- GaAlN2 [P3m1], -2.4% biaxial strain in the (0001) plane: optB88-vdW CBM effective mass 0.24 m0
- CsK2P [Fm-3m]: AM05 CBM effective mass 0.16 m0